Calculations on a rutile TiO$_2$ supercell (8 formula units) containing 2 oxygen vacancies and 2 Zn substituting for Ti (lowest-energy arrangement identified, unstressed, P1, a ≤ b in the ideal rutile setting, single-domain constant-strain response at 0 K) with r2SCAN+rVV10 with PBEsol's Born charges and ε∞ (remark: this method missed its lab check; the rutile cell is probably only metastable; the cell is polar, so this may be a frozen ferroelectric's response; undoped rutile TiO2 comes out much too soft) yield a smallest principal value of the zero-frequency dielectric tensor of 23.9, a middle eigenvalue of the static dielectric tensor of 35.6 and a max. principal static k-value of 38.4. Calculations on the anatase polymorph of TiO$_2$ with 1 O-site vacancy and substitution of 2 Ti by Er per 12 formula units (lowest-energy configuration found, relaxed to zero stress, space group P1, parent anatase axes with a ≤ b, single domain at 0 K and constant strain) with r2SCAN+rVV10 with PBEsol's Born charges and ε∞ (remark: this method missed its lab check; the cell is polar, so this may be a frozen ferroelectric's response) yield a smallest principal value of the zero-frequency dielectric tensor of 20.7, a middle eigenvalue of the static dielectric tensor of 32.3 and a max. principal static k-value of 50.5. Calculations on perovskite SrTiO$_3$ with 1 Ti substituting for Sr and 1 Sr vacancy per 8 formula units (minimum-energy configuration among those sampled, fully optimized, P1 symmetry, a ≤ b ≤ c in pseudocubic notation, monodomain, clamped-cell response at 0 K) with r2SCAN+rVV10 with PBEsol's Born charges and ε∞ (remark: this method missed its lab check; functionals give different space groups; the cell is polar, so this may be a frozen ferroelectric's response; omits the quantum motion that keeps real SrTiO3 non-polar) yield a smallest principal value of the zero-frequency dielectric tensor of 24.7, a middle eigenvalue of the static dielectric tensor of 56.7 and a max. principal static k-value of 96.8. With PBEsol, we obtain for Ruddlesden-Popper Ca2ZrO4 (stress-free, space group Pbca, the ideal Ruddlesden-Popper cell's axes a ≤ b, single domain at 0 K and fixed strain) a smallest principal value of the zero-frequency dielectric tensor of 15.7, a middle eigenvalue of the static dielectric tensor of 24.2 and a max. principal static k-value of 25.1. Calculations on the perovskite phase of PbTiO$_3$ ((001) film at +3% biaxial strain, space group Amm2, pseudocubic axes a ≤ b, single domain at 0 K and fixed strain) with LDA (remark: the same calculation in r2SCAN+rVV10 missed its lab check; functionals give different space groups; the cell is polar, so this may be a frozen ferroelectric's response) yield a smallest principal value of the zero-frequency dielectric tensor of 26.1, a middle eigenvalue of the static dielectric tensor of 114 and a max. principal static k-value of 303. Calculations on a (110)-oriented TiO$_2$/HfO$_2$ superlattice in the rutile structure (2 cation layers alternating with 2, unstressed P$\bar{1}$ phase, parent rutile axes with a ≤ b, single-domain state at 0 K, strain held fixed) with LDA (remark: the same calculation in r2SCAN+rVV10 missed its lab check; undoped rutile TiO2 comes out much too soft) yield a smallest principal value of the zero-frequency dielectric tensor of 24.5, a middle eigenvalue of the static dielectric tensor of 43.4 and a max. principal static k-value of 83.1. With PBEsol, we obtain for rutile TiO$_2$ ((101) film clamped to the lattice of SnO2, space group Pc, the ideal rutile cell's axes, single domain at 0 K and fixed strain) (remark: the same calculation in r2SCAN+rVV10 missed its lab check; the cell is polar, so this may be a frozen ferroelectric's response; undoped rutile TiO2 comes out much too soft) a smallest principal value of the zero-frequency dielectric tensor of 36.4, a middle eigenvalue of the static dielectric tensor of 41.0 and a max. principal static k-value of 186. With r2SCAN+rVV10 with PBEsol's Born charges and ε∞, we obtain for perovskite BaTiO3 ((111) film at -2% biaxial strain, space group R3m, pseudocubic axes a ≤ b ≤ c, single domain at 0 K and fixed strain) (remark: this method missed its lab check; functionals disagree over twofold along one direction; the cell is polar, so this may be a frozen ferroelectric's response) a smallest principal value of the zero-frequency dielectric tensor of 44.5, a middle eigenvalue of the static dielectric tensor of 71.7 and a max. principal static k-value of 71.9.